DFT results

| crystal | symmetry | theory | result |
|---|---|---|---|
| SrZn2Al | Cmcm | r2SCAN meta-GGA | principal component of the electric field gradient at the strontium site 4.78 ×10²¹ V/m²; electric field gradient asymmetry η at the strontium nucleus 0.17; magnitude of e²qQ/h at the Sr site 35.3 MHz; max. NQR freq. (Sr) 5.86 MHz; principal component of the electric field gradient at the zinc site 3.89 ×10²¹ V/m²; electric field gradient asymmetry η at the zinc nucleus 0.95 |
| InAlS3 | Cmc21 | r2SCAN+rVV10 | principal component of the electric field gradient at the indium site 3.90 ×10²¹ V/m²; electric field gradient asymmetry η at the indium nucleus 0.55; magnitude of e²qQ/h at the In site 72.7 MHz; max. NQR freq. (In) 11.8 MHz; principal component of the electric field gradient at the aluminum site 1.57 ×10²¹ V/m²; electric field gradient asymmetry η at the aluminum nucleus 0.31 |
| WAs2O8 | C2/m, no. 12 | r2SCAN+rVV10 | principal component of the electric field gradient at the tungsten site 4.39 ×10²¹ V/m²; electric field gradient asymmetry η at the tungsten nucleus 0.03 |
| UInNaCl6 | P-31c, no. 163 | r2SCAN+U | principal component of the electric field gradient at the sodium site 0.086 ×10²¹ V/m²; electric field gradient asymmetry η at the sodium nucleus 0.00; magnitude of e²qQ/h at the Na site 0.215 MHz; max. NQR freq. (Na) 0.108 MHz; principal component of the electric field gradient at the indium site -0.198 ×10²¹ V/m²; electric field gradient asymmetry η at the indium nucleus 0.00 |
| Fe3Zr2Hf | P4/mmm, no. 123 | r2SCAN meta-GGA | principal component of the electric field gradient at the hafnium site 4.73 ×10²¹ V/m²; electric field gradient asymmetry η at the hafnium nucleus 0.00; magnitude of e²qQ/h at the Hf site 386 MHz; max. NQR freq. (Hf) 82.7 MHz; principal component of the electric field gradient at the zirconium site 0.84 ×10²¹ V/m²; electric field gradient asymmetry η at the zirconium nucleus 0.00 |
| Bi2Pd2Ba | I4/mmm, no. 139 | r2SCAN+rVV10 | principal component of the electric field gradient at the barium site -3.03 ×10²¹ V/m²; electric field gradient asymmetry η at the barium nucleus 0.00; magnitude of e²qQ/h at the Ba site 17.3 MHz; max. NQR freq. (Ba) 8.65 MHz; principal component of the electric field gradient at the palladium site 0.87 ×10²¹ V/m²; electric field gradient asymmetry η at the palladium nucleus 0.00 |
| C12H14N6O | Cc, no. 9 | r2SCAN+rVV10 | principal component of the electric field gradient at the oxygen site 18.8 ×10²¹ V/m²; electric field gradient asymmetry η at the oxygen nucleus 1; magnitude of e²qQ/h at the O site 11.6 MHz; max. NQR freq. (O) 3.07 MHz |
| Tm2CeCs2S6 | C2/m, no. 12 | r2SCAN+rVV10 | principal component of the electric field gradient at the cesium site -13.8 ×10²¹ V/m²; electric field gradient asymmetry η at the cesium nucleus 0.01; magnitude of e²qQ/h at the Cs site 1.15 MHz; max. NQR freq. (Cs) 0.246 MHz; principal component of the electric field gradient at the cerium site 7.87 ×10²¹ V/m²; electric field gradient asymmetry η at the cerium nucleus 0.00 |
| InAg3Sr4 | Pmm2, no. 25 | r2SCAN meta-GGA | principal component of the electric field gradient at the indium site 9.02 ×10²¹ V/m²; electric field gradient asymmetry η at the indium nucleus 0.24; magnitude of e²qQ/h at the In site 168 MHz; max. NQR freq. (In) 27.9 MHz |
| BiCaO2F | P2_1/m, no. 11 | r2SCAN meta-GGA | principal component of the electric field gradient at the calcium site 3.02 ×10²¹ V/m²; electric field gradient asymmetry η at the calcium nucleus 0.47; magnitude of e²qQ/h at the Ca site 2.98 MHz; max. NQR freq. (Ca) 0.624 MHz; principal component of the electric field gradient at the bismuth site -61.0 ×10²¹ V/m²; electric field gradient asymmetry η at the bismuth nucleus 0.30 |
| Cd8Pt4Ca3 | Fm-3m, no. 225 | r2SCAN meta-GGA | principal component of the electric field gradient at the calcium site 0.43 ×10²¹ V/m²; electric field gradient asymmetry η at the calcium nucleus 0.00; magnitude of e²qQ/h at the Ca site 0.424 MHz; max. NQR freq. (Ca) 0.091 MHz |
| ZrMg2 | C2/m, no. 12 | r2SCAN meta-GGA | principal component of the electric field gradient at the zirconium site -6.31 ×10²¹ V/m²; electric field gradient asymmetry η at the zirconium nucleus 0.51; magnitude of e²qQ/h at the Zr site 26.9 MHz; max. NQR freq. (Zr) 7.71 MHz |
| dinickel boride | Fddd, no. 70 | r2SCAN meta-GGA | principal component of the electric field gradient at the boron site 0.67 ×10²¹ V/m²; electric field gradient asymmetry η at the boron nucleus 0.19; magnitude of e²qQ/h at the B site 0.661 MHz; max. NQR freq. (B) 0.333 MHz |
| Ga2In2Ag | P4/mbm, no. 127 | r2SCAN meta-GGA | principal component of the electric field gradient at the silver site 6.12 ×10²¹ V/m²; electric field gradient asymmetry η at the silver nucleus 0.00; principal component of the electric field gradient at the indium site 6.22 ×10²¹ V/m²; electric field gradient asymmetry η at the indium nucleus 0.58; magnitude of e²qQ/h at the In site 116 MHz; max. NQR freq. (In) 18.8 MHz |
| Ru5Nb2SiB2 | P4/mbm, no. 127 | r2SCAN meta-GGA | principal component of the electric field gradient at the boron site -0.08 ×10²¹ V/m²; electric field gradient asymmetry η at the boron nucleus 0.82; magnitude of e²qQ/h at the B site 0.080 MHz; max. NQR freq. (B) 0.044 MHz |
| Mg3PdPt2Ga3 | P-62m | r2SCAN meta-GGA | principal component of the electric field gradient at the magnesium site -0.88 ×10²¹ V/m²; electric field gradient asymmetry η at the magnesium nucleus 0.41; magnitude of e²qQ/h at the Mg site 4.24 MHz; max. NQR freq. (Mg) 1.23 MHz; principal component of the electric field gradient at the palladium site 6.99 ×10²¹ V/m²; electric field gradient asymmetry η at the palladium nucleus 0.00 |